Computed values

When the reaction O-H* + MoO2Cl2 → O-MoO2Cl* + HCl at a full inhibitor layer of butyl(dimethylamino)dimethylsilane (bound by SiMe2(nBu)(NMe2) + H* → SiC6H15* + C2H7N; 2.7 per nm²) on a-Al2O3 with a surface OH coverage of 7.2 per nm² (1.11 nm² supercell, gas pressure 10 Pa) is calculated with transition-state theory on HSE06-D3(BJ)//r2SCAN+rVV10 (remark: not checked against measurements; one patch of a glass that a learned potential made; the slab has a lower form; with estimated vibrations), the Arrhenius activation energy of the reaction from the adsorbed state (400 °C) is 1.71 eV, the log10 of the rate constant of the reaction from the adsorbed state in s⁻¹ (400 °C) is -1.4, the log10 of the reverse rate constant in s⁻¹ (400 °C) is 10.6 and the log10 of the reaction probability per collision (400 °C) is -14.8.
When the reaction HfCp(NMe2)3 → C11H22HfN3* + H* (by C-H scission; HfCp(NMe2)3 = (cyclopentadienyl)tris(dimethylamido)hafnium) at a full inhibitor layer of trimethoxy(propyl)silane (bound by Si(nPr)(OMe)3 → SiC6H15O3* + ½ H2; 1.9 per nm²) on Ru (0001), bare (1.57 nm² supercell, gas pressure 10 Pa) is calculated with transition-state theory on rev-vdW-DF2//r2SCAN+rVV10 (remark: not checked against measurements; an unconfirmed saddle; the inhibitors move aside, over an unknown barrier; with estimated vibrations), the Arrhenius activation energy of the reaction from the adsorbed state (250 °C) is 1.66 eV, the log10 of the rate constant of the reaction from the adsorbed state in s⁻¹ (250 °C) is -7.7, the log10 of the reverse rate constant in s⁻¹ (250 °C) is 8.3 and the log10 of the reaction probability per collision (250 °C) is -21.5.
When the reaction O-H* + HfCl4 → O-HfCl3* + HCl at a full inhibitor layer of acetic acid (bound by AcOH + OH* → C2H3O2* + H2O; 3.4 per nm²), less one molecule per cell, on a-SiO2 with a surface OH coverage of 4.1 per nm² (1.45 nm² supercell, gas pressure 10 Pa) is calculated with transition-state theory on ωB97M-V//r2SCAN+rVV10 (remark: not checked against measurements; one patch of a glass that a learned potential made; the slab has a lower form; with estimated vibrations), the Arrhenius activation energy of the reaction from the adsorbed state (250 °C) is 0.83 eV, the log10 of the rate constant of the reaction from the adsorbed state in s⁻¹ (250 °C) is 5.2, the log10 of the reverse rate constant in s⁻¹ (250 °C) is 9.9 and the log10 of the reaction probability per collision (250 °C) is -0.2.
When the reaction C4H9O2* + H2 → C4H10O2 + H* at a full inhibitor layer of butanal (bound by butanal + H* → C4H9O*; 3.0 per nm²) on hydroxylated monoclinic ZrO2(-111), with 4.5 bridging OH per nm² (1.33 nm² cell, gas at 10 Pa) is calculated with transition-state theory on ωB97M-V//r2SCAN+rVV10 (remark: r2SCAN+rVV10 missed its lab check on layers' densities and losses; the reference surface relaxed to a lower form), the Arrhenius activation energy of the reaction from the adsorbed state (250 °C) is 1.40 eV, the log10 of the rate constant of the reaction from the adsorbed state in s⁻¹ (250 °C) is -2.7, the log10 of the reverse rate constant in s⁻¹ (250 °C) is 11.2, the Arrhenius activation energy of desorption of the gaseous product (250 °C) is 1.49 eV, the log10 of the rate constant of desorption of the gaseous product in s⁻¹ (250 °C) is 4.0 and the log10 of the reaction probability per collision (250 °C) is -23.0.
When the reaction [C3H7O]* + Mo(CO)6 → [C3H7O]Mo(CO)5* + CO at a full inhibitor layer of isopropanol (bound by iPrOH → C3H7O* + ½ H2; 4.0 per nm²), less one molecule per cell, on W (110), bare (1.48 nm² supercell, gas pressure 10 Pa) is calculated with transition-state theory on r2SCAN+rVV10 (remark: not checked against measurements; from a constrained structure, not a true saddle; the top may be a constrained point on the way into the layer; with estimated vibrations), the Arrhenius activation energy of the reaction from the adsorbed state (250 °C) is 0.78 eV, the log10 of the prefactor of the reaction from the adsorbed state in s⁻¹ (250 °C) is 13.5, the log10 of the rate constant of the reaction from the adsorbed state in s⁻¹ (250 °C) is 6.0 and the log10 of the reaction probability per collision (250 °C) is -9.0.
We ran transition-state theory on r2SCAN+rVV10 on the reaction N-H* + Hf(NEtMe)4 → N-Hf(NEtMe)3* + HNEtMe (Hf(NEtMe)4 = tetrakis(ethylmethylamido)hafnium) at a full inhibitor layer of butanal (bound by butanal → C4H8O*; 0.9 per nm²) on a-Si3N4 with an areal density of 4.3 per nm² for NH2 and 4.3 per nm² for NH (1.16 nm² supercell, gas pressure 10 Pa) (remark: not checked against measurements; crowded by its periodic images; its edge-sharing tetrahedra may be unusually reactive; one patch of a glass that a learned potential made; the slab has a lower form; with estimated vibrations) and found that its Arrhenius activation energy of the reaction from the adsorbed state (250 °C) is 0.53 eV, its log10 of the prefactor of the reaction from the adsorbed state in s⁻¹ (250 °C) is 11.1 and its log10 of the rate constant of the reaction from the adsorbed state in s⁻¹ (250 °C) is 6.0.
When the reaction RuO4 → RuO3* + O* at a full inhibitor layer of pivalic acid (bound by tBuCOOH → C5H9O2* + ½ H2; 3.4 per nm²), less one molecule per cell, on bare Cu(111) (1.48 nm² cell, gas at 10 Pa) is calculated with transition-state theory on r2SCAN+rVV10 (remark: not checked against measurements; the inhibitors move aside, over an unknown barrier; with estimated vibrations), the Arrhenius activation energy of the reaction from the adsorbed state (250 °C) is 0.91 eV, the log10 of the prefactor of the reaction from the adsorbed state in s⁻¹ (250 °C) is 13.2, the log10 of the rate constant of the reaction from the adsorbed state in s⁻¹ (250 °C) is 4.4, the log10 of the reverse rate constant in s⁻¹ (250 °C) is 10.4 and the log10 of the forward rate per site in s⁻¹, ignoring the reverse reaction (250 °C) is 4.0.
When the reaction O-H* + SiH4 → O-SiH3* + H2 on a-HfO2 with a surface OH coverage of 6.7 per nm² (1.19 nm² supercell, gas pressure 10 Pa) is calculated with transition-state theory on r2SCAN+rVV10 (remark: this method missed its lab check on sticking probabilities; one patch of a glass that a learned potential made), the Arrhenius activation energy of the reaction from the adsorbed state (250 °C) is 0.73 eV, the log10 of the prefactor of the reaction from the adsorbed state in s⁻¹ (250 °C) is 11.2, the log10 of the rate constant of the reaction from the adsorbed state in s⁻¹ (250 °C) is 4.2, the log10 of the reverse rate constant in s⁻¹ (250 °C) is 1.2 and the log10 of the reaction probability per collision (250 °C) is -7.3.
We ran transition-state theory on rev-vdW-DF2//r2SCAN+rVV10 on the reaction Si-H* + Ru(dmbd)(CO)3 → Si-Ru(CO)3(dmbd·H)* (Ru(dmbd)(CO)3 = tricarbonyl(2,3-dimethylbutadiene)ruthenium) on Si(100)-(2×1) with two H per dimer, one on each dimer atom (1.18 nm² supercell, gas pressure 10 Pa) (remark: this method missed its lab check on sticking probabilities; the saddle may be that of another motion) and found that its Arrhenius activation energy of the reaction from the adsorbed state (250 °C) is 1.39 eV, its log10 of the rate constant of the reaction from the adsorbed state in s⁻¹ (250 °C) is -1.0, its log10 of the reverse rate constant in s⁻¹ (250 °C) is 2.3 and its log10 of the forward rate per site in s⁻¹, ignoring the reverse reaction (250 °C) is -10.8.
When the reaction [C4H9S]* + InMe3 → Me* + [C4H9S]InMe2 (InMe3 = trimethylindium) at a full inhibitor layer of butanethiol (bound by BuSH → C4H9S* + ½ H2; 5.9 per nm²) on bare Mo(110) (1.54 nm² cell, gas at 10 Pa) is calculated with transition-state theory on rev-vdW-DF2//r2SCAN+rVV10 (remark: not checked against measurements; from a constrained structure, not a true saddle; the top may be a constrained point on the way into the layer; with estimated vibrations), the Arrhenius activation energy of the reaction from the adsorbed state (250 °C) is 3.14 eV, the log10 of the rate constant of the reaction from the adsorbed state in s⁻¹ (250 °C) is -18.2 and the log10 of the reaction probability per collision (250 °C) is -32.0.
We ran transition-state theory on HSE06-D3(BJ)//r2SCAN+rVV10 on the reaction Mo(C6H6)2 → Mo(C6H6)* + C6H6 on Cu2O(100) with 5.6×10¹⁴ cm⁻² bridging OH (copper native oxide model) (1.43 nm² supercell, gas pressure 10 Pa) (remark: r2SCAN+rVV10 missed its lab check on sticking probabilities; a higher saddle may lie on the way; a lower path may exist; an unconfirmed saddle; its electronic state is in doubt; with estimated vibrations) and found that its Arrhenius activation energy of the reaction from the adsorbed state (250 °C) is 1.78 eV and its log10 of the rate constant of the reaction from the adsorbed state in s⁻¹ (250 °C) is -3.6.
When the reaction HfCl4 → HfCl3* + Cl* at a full inhibitor layer of butanethiol (bound by BuSH + OH* → C4H9S* + H2O; 5.2 per nm²), less one molecule per cell, on a-InGaZnO4 with a surface OH coverage of 6.9 per nm² (1.16 nm² supercell, gas pressure 10 Pa) is calculated with transition-state theory on HSE06-D3(BJ)//r2SCAN+rVV10 (remark: not checked against measurements; from a constrained structure, not a true saddle; one patch of a glass that a learned potential made; the slab has a lower form; the top may be a constrained point on the way into the layer; with estimated vibrations), the Arrhenius activation energy of the reaction from the adsorbed state (250 °C) is 0.68 eV, the log10 of the rate constant of the reaction from the adsorbed state in s⁻¹ (250 °C) is 8.1, the log10 of the reverse rate constant in s⁻¹ (250 °C) is -2.4 and the log10 of the reaction probability per collision (250 °C) is -0.9.